With DFT-r2SCAN, we obtain for orthorhombic CaTi2SnO6 (Amm2) a bulk over shear modulus of 1.80, a longitudinal sound speed of 6.04 km/s, a transverse sound speed of 3.41 km/s, a mean sound speed of 3.79 km/s, a Debye temperature of 482 K and a minimum lattice thermal conductivity of 1.3 W/(m K).

With r2SCAN+rVV10, we obtain for RbCr5Te8 (C2/m) (remark: metallic, and in good metals electrons carry most of the heat) a bulk over shear modulus of 1.85, a longitudinal sound speed of 3.39 km/s, a transverse sound speed of 1.90 km/s, a mean sound speed of 2.12 km/s, a Debye temperature of 210 K and a minimum lattice thermal conductivity of 0.44 W/(m K).

With DFT-r2SCAN, we obtain for tetragonal Np2Pt2In (P4/mbm) (remark: metallic, and in good metals electrons carry most of the heat) a bulk over shear modulus of 2.80, a longitudinal sound speed of 3.27 km/s, a transverse sound speed of 1.61 km/s, a mean sound speed of 1.81 km/s, a Debye temperature of 189 K and a minimum lattice thermal conductivity of 0.45 W/(m K).

Calculations on orthorhombic CaPtGaSn (Cmc21) with DFT-r2SCAN (remark: metallic, and in good metals electrons carry most of the heat) yield a bulk over shear modulus of 1.78, a longitudinal sound speed of 3.92 km/s, a transverse sound speed of 2.22 km/s, a mean sound speed of 2.47 km/s, a Debye temperature of 267 K and a minimum lattice thermal conductivity of 0.61 W/(m K).

With DFT-r2SCAN, we obtain for rhombohedral terbium trialuminide (R-3m) (remark: metallic, and in good metals electrons carry most of the heat) a bulk over shear modulus of 1.38, a longitudinal sound speed of 5.43 km/s, a transverse sound speed of 3.30 km/s, a mean sound speed of 3.64 km/s, a Debye temperature of 403 K and a minimum lattice thermal conductivity of 0.93 W/(m K).

Calculations on KCu2NbSe4 (Ama2) with r2SCAN+rVV10 yield a bulk over shear modulus of 2.18, a longitudinal sound speed of 3.05 km/s, a transverse sound speed of 1.62 km/s, a mean sound speed of 1.82 km/s, a Debye temperature of 184 K and a minimum lattice thermal conductivity of 0.41 W/(m K).

With DFT-r2SCAN, we obtain for orthorhombic CaPt2AuO6 (Cmmm) (remark: metallic, and in good metals electrons carry most of the heat) a bulk over shear modulus of 3.60, a longitudinal sound speed of 5.20 km/s, a transverse sound speed of 2.34 km/s, a mean sound speed of 2.64 km/s, a Debye temperature of 340 K and a minimum lattice thermal conductivity of 1.0 W/(m K).

Calculations on orthorhombic Pr3Co3Ga (Cmcm) with DFT-r2SCAN (remark: metallic, and in good metals electrons carry most of the heat) yield a bulk over shear modulus of 3.79, a longitudinal sound speed of 3.50 km/s, a transverse sound speed of 1.55 km/s, a mean sound speed of 1.74 km/s, a Debye temperature of 187 K and a minimum lattice thermal conductivity of 0.48 W/(m K).

With r2SCAN+rVV10, we obtain for orthorhombic Rb2Cd5As4 (Cmcm) a bulk over shear modulus of 2.37, a longitudinal sound speed of 3.41 km/s, a transverse sound speed of 1.77 km/s, a mean sound speed of 1.98 km/s, a Debye temperature of 197 K and a minimum lattice thermal conductivity of 0.43 W/(m K).

Calculations on trigonal CaAg2S2 (P-3m1) with DFT-r2SCAN yield a bulk over shear modulus of 2.28, a longitudinal sound speed of 4.51 km/s, a transverse sound speed of 2.37 km/s, a mean sound speed of 2.65 km/s, a Debye temperature of 288 K and a minimum lattice thermal conductivity of 0.68 W/(m K).

With DFT-r2SCAN, we obtain for hexagonal LaPdAuSn (P-6m2) (remark: metallic, and in good metals electrons carry most of the heat) a bulk over shear modulus of 3.25, a longitudinal sound speed of 3.44 km/s, a transverse sound speed of 1.61 km/s, a mean sound speed of 1.81 km/s, a Debye temperature of 189 K and a minimum lattice thermal conductivity of 0.46 W/(m K).

With DFT-r2SCAN, we obtain for tetragonal CaNiIn6 (P4/mmm) (remark: metallic, and in good metals electrons carry most of the heat) a bulk over shear modulus of 2.28, a longitudinal sound speed of 3.64 km/s, a transverse sound speed of 1.92 km/s, a mean sound speed of 2.14 km/s, a Debye temperature of 220 K and a minimum lattice thermal conductivity of 0.50 W/(m K).

Calculations on orthorhombic YAgS2 (Pnma) with DFT-r2SCAN yield a bulk over shear modulus of 2.27, a longitudinal sound speed of 4.85 km/s, a transverse sound speed of 2.56 km/s, a mean sound speed of 2.86 km/s, a Debye temperature of 310 K and a minimum lattice thermal conductivity of 0.74 W/(m K).

Calculations on hexagonal La3PdCu2In3 (P-62m) with DFT-r2SCAN (remark: metallic, and in good metals electrons carry most of the heat) yield a bulk over shear modulus of 2.90, a longitudinal sound speed of 3.67 km/s, a transverse sound speed of 1.78 km/s, a mean sound speed of 2.00 km/s, a Debye temperature of 207 K and a minimum lattice thermal conductivity of 0.49 W/(m K).

With DFT-r2SCAN, we obtain for Y3Si2O6Cl5 (C2/m) a bulk over shear modulus of 1.98, a longitudinal sound speed of 5.59 km/s, a transverse sound speed of 3.07 km/s, a mean sound speed of 3.42 km/s, a Debye temperature of 379 K and a minimum lattice thermal conductivity of 0.90 W/(m K).

Calculations on tetragonal Ni4Ir2In2C (P4/mmm) with DFT-r2SCAN (remark: metallic, and in good metals electrons carry most of the heat) yield a bulk over shear modulus of 3.10, a longitudinal sound speed of 4.89 km/s, a transverse sound speed of 2.32 km/s, a mean sound speed of 2.61 km/s, a Debye temperature of 332 K and a minimum lattice thermal conductivity of 0.97 W/(m K).

Calculations on orthorhombic BaAl4O7 (Pmn21) with DFT-r2SCAN yield a bulk over shear modulus of 1.17, a longitudinal sound speed of 5.23 km/s, a transverse sound speed of 3.30 km/s, a mean sound speed of 3.63 km/s, a Debye temperature of 455 K and a minimum lattice thermal conductivity of 1.2 W/(m K).

Calculations on orthorhombic Sc3HfCo4 (Pmmm) with DFT-r2SCAN (remark: metallic, and in good metals electrons carry most of the heat) yield a bulk over shear modulus of 1.59, a longitudinal sound speed of 5.37 km/s, a transverse sound speed of 3.14 km/s, a mean sound speed of 3.48 km/s, a Debye temperature of 415 K and a minimum lattice thermal conductivity of 1.0 W/(m K).

With DFT-r2SCAN, we obtain for tetragonal Mn7ZnN2 (P4/mmm) (remark: metallic, and in good metals electrons carry most of the heat) a bulk over shear modulus of 1.43, a longitudinal sound speed of 6.31 km/s, a transverse sound speed of 3.80 km/s, a mean sound speed of 4.20 km/s, a Debye temperature of 544 K and a minimum lattice thermal conductivity of 1.5 W/(m K).

Calculations on Ca3Y3Sn4 (Amm2) with DFT-r2SCAN (remark: metallic, and in good metals electrons carry most of the heat) yield a bulk over shear modulus of 1.46, a longitudinal sound speed of 4.54 km/s, a transverse sound speed of 2.72 km/s, a mean sound speed of 3.00 km/s, a Debye temperature of 289 K and a minimum lattice thermal conductivity of 0.58 W/(m K).

With DFT-r2SCAN, we obtain for orthorhombic Ba2Zn3 (Immm) (remark: metallic, and in good metals electrons carry most of the heat) a bulk over shear modulus of 2.85, a longitudinal sound speed of 2.76 km/s, a transverse sound speed of 1.35 km/s, a mean sound speed of 1.52 km/s, a Debye temperature of 146 K and a minimum lattice thermal conductivity of 0.32 W/(m K).

With DFT-r2SCAN, we obtain for HoScS3 (Pnma) a bulk over shear modulus of 2.09, a longitudinal sound speed of 5.28 km/s, a transverse sound speed of 2.85 km/s, a mean sound speed of 3.18 km/s, a Debye temperature of 343 K and a minimum lattice thermal conductivity of 0.80 W/(m K).

Calculations on tetragonal CuCd2GaSe4 (I-42m) with r2SCAN+rVV10 yield a bulk over shear modulus of 3.04, a longitudinal sound speed of 3.97 km/s, a transverse sound speed of 1.90 km/s, a mean sound speed of 2.13 km/s, a Debye temperature of 218 K and a minimum lattice thermal conductivity of 0.51 W/(m K).

With DFT-r2SCAN, we obtain for rhombohedral RbGdO2 (R-3m) a bulk over shear modulus of 1.74, a longitudinal sound speed of 4.78 km/s, a transverse sound speed of 2.73 km/s, a mean sound speed of 3.03 km/s, a Debye temperature of 346 K and a minimum lattice thermal conductivity of 0.84 W/(m K).